CsCd₂Sb₂ (No. 139) / DFT-PBEsol / e-ph-limited resistivity at 300 K, minimised over current direction: 42.96 μΩ-cm / ρ_max/ρ_min over crystal directions: 8.00 / phonon-limited electrical resistivity at 77 K from the Ziman formula: 14.42 μΩ-cm / phonon-limited temperature coefficient of resistivity α (300 K): 0.34 % per K / electron momentum relaxation time at 300 K (Drude model): 8.2 fs / plasma frequency (PBEsol): 3.14 eV
CaMgH (No. 129) / DFT-PBEsol / e-ph-limited resistivity at 300 K, minimised over current direction: 15.82 μΩ-cm / ρ_max/ρ_min over crystal directions: 2.18 / phonon-limited electrical resistivity at 77 K from the Ziman formula: 3.44 μΩ-cm / phonon-limited temperature coefficient of resistivity α (300 K): 0.37 % per K / electron momentum relaxation time at 300 K (Drude model): 12.2 fs / plasma frequency (PBEsol): 4.55 eV
HfTiNi (No. 46) / DFT-PBEsol / e-ph-limited resistivity at 300 K, minimised over current direction: 77.73 μΩ-cm / ρ_max/ρ_min over crystal directions: 1.66 / phonon-limited electrical resistivity at 77 K from the Ziman formula: 16.88 μΩ-cm / phonon-limited temperature coefficient of resistivity α (300 K): 0.36 % per K / electron momentum relaxation time at 300 K (Drude model): 8.9 fs / plasma frequency (PBEsol): 2.35 eV
La₂Ni₂AsP (No. 187) / DFT-PBEsol / e-ph-limited resistivity at 300 K, minimised over current direction: 27.59 μΩ-cm / ρ_max/ρ_min over crystal directions: 3.97 / resistivity of a square wire of width 8 nm at 300 K: 46.9 μΩ-cm
CaMg₂Ga₂ (No. 139) / DFT-PBEsol / e-ph-limited resistivity at 300 K, minimised over current direction: 16.61 μΩ-cm / ρ_max/ρ_min over crystal directions: 1.04 / resistivity of a square wire of width 8 nm at 300 K: 30.2 μΩ-cm
Sc₂NCl₂ (No. 164) / DFT (r2SCAN) / e-ph-limited resistivity at 300 K, minimised over current direction: 26.98 μΩ-cm / ρ_max/ρ_min over crystal directions: 80.78 / r2SCAN electron-phonon resistivity at 77 K in the Ziman approximation: 2.62 μΩ-cm / r2SCAN relative temperature coefficient of the electron-phonon resistivity, d(ln ρ)/dT, at 300 K: 0.44 % per K / r2SCAN Drude scattering time τ at 300 K: 11.2 fs / ħω_p (r²SCAN): 3.29 eV
NiZn (No. 51) / DFT-PBEsol / e-ph-limited resistivity at 300 K, minimised over current direction: 4.98 μΩ-cm / ρ_max/ρ_min over crystal directions: 1.28 / phonon-limited electrical resistivity at 77 K from the Ziman formula: 0.87 μΩ-cm / phonon-limited temperature coefficient of resistivity α (300 K): 0.361 % per K / electron momentum relaxation time at 300 K (Drude model): 27.0 fs / plasma frequency (PBEsol): 5.75 eV
HfMnRh₂ (No. 225) / DFT-PBEsol / e-ph-limited resistivity at 300 K, minimised over current direction: 9.50 μΩ-cm / average phonon-limited current spin polarization: 24 % / absolute value of the average spin polarisation of the phonon-limited current: 24 % / phonon-limited current spin polarization P, maximized over direction: 24 %
CsCu4SeS2 (P4/mmm) / DFT-PBEsol / e-ph-limited resistivity at 300 K, minimised over current direction: 48.33 μΩ-cm / ρ_max/ρ_min over crystal directions: 6.45 / resistivity of a square wire of width 8 nm at 300 K: 74.2 μΩ-cm
AcSnGe (No. 63) / DFT-PBEsol / e-ph-limited resistivity at 300 K, minimised over current direction: 29.61 μΩ-cm / ρ_max/ρ_min over crystal directions: 9.83 / phonon-limited electrical resistivity at 77 K from the Ziman formula: 10.91 μΩ-cm / phonon-limited temperature coefficient of resistivity α (300 K): 0.34 % per K / electron momentum relaxation time at 300 K (Drude model): 6.1 fs / plasma frequency (PBEsol): 3.94 eV
SrPdSi (P213) / DFT-PBEsol / e-ph-limited resistivity at 300 K, minimised over current direction: 31.39 μΩ-cm / ρ_max/ρ_min over crystal directions: 1.00 / phonon-limited electrical resistivity at 77 K from the Ziman formula: 5.06 μΩ-cm / phonon-limited temperature coefficient of resistivity α (300 K): 0.37 % per K / electron momentum relaxation time at 300 K (Drude model): 25.2 fs / plasma frequency (PBEsol): 2.49 eV
CaRhN (No. 131) / DFT-PBEsol / e-ph-limited resistivity at 300 K, minimised over current direction: 10.17 μΩ-cm / ρ_max/ρ_min over crystal directions: 5.51 / phonon-limited electrical resistivity at 77 K from the Ziman formula: 2.58 μΩ-cm / phonon-limited temperature coefficient of resistivity α (300 K): 0.382 % per K / electron momentum relaxation time at 300 K (Drude model): 12.3 fs / plasma frequency (PBEsol): 5.33 eV
CaPtGe (No. 198) / DFT-PBEsol / e-ph-limited resistivity at 300 K, minimised over current direction: 39.44 μΩ-cm / ρ_max/ρ_min over crystal directions: 1.00 / phonon-limited electrical resistivity at 77 K from the Ziman formula: 8.14 μΩ-cm / phonon-limited temperature coefficient of resistivity α (300 K): 0.35 % per K / electron momentum relaxation time at 300 K (Drude model): 15.8 fs / plasma frequency (PBEsol): 2.80 eV
NbIr3 (Pm-3m) / DFT-PBEsol / e-ph-limited resistivity at 300 K, minimised over current direction: 7.62 μΩ-cm / ρ_max/ρ_min over crystal directions: 1.00 / resistivity of a square wire of width 8 nm at 300 K: 22.3 μΩ-cm
NaZnSn (No. 129) / DFT-PBEsol / e-ph-limited resistivity at 300 K, minimised over current direction: 21.82 μΩ-cm / ρ_max/ρ_min over crystal directions: 6.94 / resistivity of a square wire of width 8 nm at 300 K: 33.3 μΩ-cm
NiPtCuAl (No. 129) / DFT-PBEsol / e-ph-limited resistivity at 300 K, minimised over current direction: 4.96 μΩ-cm / ρ_max/ρ_min over crystal directions: 1.33 / phonon-limited electrical resistivity at 77 K from the Ziman formula: 0.96 μΩ-cm / phonon-limited temperature coefficient of resistivity α (300 K): 0.364 % per K / electron momentum relaxation time at 300 K (Drude model): 28.3 fs / plasma frequency (PBEsol): 5.39 eV
NbSiSb (No. 129) / DFT-PBEsol / e-ph-limited resistivity at 300 K, minimised over current direction: 17.23 μΩ-cm / ρ_max/ρ_min over crystal directions: 1.17 / phonon-limited electrical resistivity at 77 K from the Ziman formula: 2.05 μΩ-cm / phonon-limited temperature coefficient of resistivity α (300 K): 0.39 % per K / electron momentum relaxation time at 300 K (Drude model): 46.1 fs / plasma frequency (PBEsol): 2.42 eV
CaCo₂Si₂ (No. 139) / DFT (r2SCAN) / e-ph-limited resistivity at 300 K, minimised over current direction: 8.44 μΩ-cm / ρ_max/ρ_min over crystal directions: 1.68 / r2SCAN electron-phonon resistivity at 77 K in the Ziman approximation: 1.06 μΩ-cm / r2SCAN relative temperature coefficient of the electron-phonon resistivity, d(ln ρ)/dT, at 300 K: 0.41 % per K / r2SCAN Drude scattering time τ at 300 K: 24.9 fs / ħω_p (r²SCAN): 4.12 eV
theta-CuGa₂ (No. 123) / DFT (r2SCAN) / e-ph-limited resistivity at 300 K, minimised over current direction: 6.56 μΩ-cm
Sc₃Be₂Si₂As (No. 166) / DFT-PBEsol / e-ph-limited resistivity at 300 K, minimised over current direction: 14.21 μΩ-cm / ρ_max/ρ_min over crystal directions: 2.06 / phonon-limited electrical resistivity at 77 K from the Ziman formula: 1.42 μΩ-cm / phonon-limited temperature coefficient of resistivity α (300 K): 0.42 % per K / electron momentum relaxation time at 300 K (Drude model): 18.5 fs / plasma frequency (PBEsol): 3.93 eV
SrNiPt₂Al₂ (No. 65) / DFT-PBEsol / e-ph-limited resistivity at 300 K, minimised over current direction: 4.26 μΩ-cm / ρ_max/ρ_min over crystal directions: 5.63 / phonon-limited electrical resistivity at 77 K from the Ziman formula: 1.62 μΩ-cm / phonon-limited temperature coefficient of resistivity α (300 K): 0.36 % per K / electron momentum relaxation time at 300 K (Drude model): 18.9 fs / plasma frequency (PBEsol): 5.25 eV
SrPdAs (No. 194) / DFT-PBEsol / e-ph-limited resistivity at 300 K, minimised over current direction: 24.50 μΩ-cm / ρ_max/ρ_min over crystal directions: 13.81 / phonon-limited electrical resistivity at 77 K from the Ziman formula: 7.14 μΩ-cm / phonon-limited temperature coefficient of resistivity α (300 K): 0.35 % per K / electron momentum relaxation time at 300 K (Drude model): 6.4 fs / plasma frequency (PBEsol): 4.63 eV
LiLaSn₂ (No. 63) / DFT-PBEsol / e-ph-limited resistivity at 300 K, minimised over current direction: 32.75 μΩ-cm / ρ_max/ρ_min over crystal directions: 4.10 / phonon-limited electrical resistivity at 77 K from the Ziman formula: 9.54 μΩ-cm / phonon-limited temperature coefficient of resistivity α (300 K): 0.35 % per K / electron momentum relaxation time at 300 K (Drude model): 11.6 fs / plasma frequency (PBEsol): 3.06 eV
Ti₂SnC MAX phase / DFT (r2SCAN) / e-ph-limited resistivity at 300 K, minimised over current direction: 11.19 μΩ-cm / ρ_max/ρ_min over crystal directions: 2.50 / r2SCAN electron-phonon resistivity at 77 K in the Ziman approximation: 1.40 μΩ-cm / r2SCAN relative temperature coefficient of the electron-phonon resistivity, d(ln ρ)/dT, at 300 K: 0.419 % per K / r2SCAN Drude scattering time τ at 300 K: 16.3 fs / ħω_p (r²SCAN): 4.63 eV
PtTl (P6/mmm) / DFT-PBEsol / e-ph-limited resistivity at 300 K, minimised over current direction: 5.19 μΩ-cm / ρ_max/ρ_min over crystal directions: 10.56 / phonon-limited electrical resistivity at 77 K from the Ziman formula: 2.93 μΩ-cm / phonon-limited temperature coefficient of resistivity α (300 K): 0.34 % per K / electron momentum relaxation time at 300 K (Drude model): 13.1 fs / plasma frequency (PBEsol): 5.35 eV
CaRhZnH (No. 187) / DFT-PBEsol / e-ph-limited resistivity at 300 K, minimised over current direction: 7.54 μΩ-cm / ρ_max/ρ_min over crystal directions: 1.01 / phonon-limited electrical resistivity at 77 K from the Ziman formula: 1.12 μΩ-cm / phonon-limited temperature coefficient of resistivity α (300 K): 0.43 % per K / electron momentum relaxation time at 300 K (Drude model): 23.5 fs / plasma frequency (PBEsol): 5.23 eV
ordered LiMg₀.₅Cd₀.₅ (No. 225) / DFT-PBEsol / e-ph-limited resistivity at 300 K, minimised over current direction: 8.23 μΩ-cm / ρ_max/ρ_min over crystal directions: 1.00 / phonon-limited electrical resistivity at 77 K from the Ziman formula: 1.34 μΩ-cm / phonon-limited temperature coefficient of resistivity α (300 K): 0.37 % per K / electron momentum relaxation time at 300 K (Drude model): 11.4 fs / plasma frequency (PBEsol): 7.22 eV
LiAg₃ (No. 139) / DFT-PBEsol / e-ph-limited resistivity at 300 K, minimised over current direction: 3.23 μΩ-cm / ρ_max/ρ_min over crystal directions: 1.09 / phonon-limited electrical resistivity at 77 K from the Ziman formula: 0.58 μΩ-cm / phonon-limited temperature coefficient of resistivity α (300 K): 0.37 % per K / electron momentum relaxation time at 300 K (Drude model): 24.4 fs / plasma frequency (PBEsol): 7.66 eV
SrAg (No. 63) / DFT-PBEsol / e-ph-limited resistivity at 300 K, minimised over current direction: 8.03 μΩ-cm / ρ_max/ρ_min over crystal directions: 2.01 / phonon-limited electrical resistivity at 77 K from the Ziman formula: 2.45 μΩ-cm / phonon-limited temperature coefficient of resistivity α (300 K): 0.34 % per K / electron momentum relaxation time at 300 K (Drude model): 21.5 fs / plasma frequency (PBEsol): 4.46 eV
B2 RuAl (No. 221) / DFT-PBEsol / e-ph-limited resistivity at 300 K, minimised over current direction: 6.59 μΩ-cm / ρ_max/ρ_min over crystal directions: 1.00 / resistivity of a square wire of width 8 nm at 300 K: 11.5 μΩ-cm
LaScGeH (I4/mmm) / DFT-PBEsol / e-ph-limited resistivity at 300 K, minimised over current direction: 38.78 μΩ-cm / ρ_max/ρ_min over crystal directions: 1.35 / phonon-limited electrical resistivity at 77 K from the Ziman formula: 6.83 μΩ-cm / phonon-limited temperature coefficient of resistivity α (300 K): 0.38 % per K / electron momentum relaxation time at 300 K (Drude model): 18.4 fs / plasma frequency (PBEsol): 2.38 eV
Rh₂CoGa (No. 225) / DFT-PBEsol / e-ph-limited resistivity at 300 K, minimised over current direction: 6.33 μΩ-cm / average phonon-limited current spin polarization: 95 % / absolute value of the average spin polarisation of the phonon-limited current: 95 % / phonon-limited current spin polarization P, maximized over direction: 95 %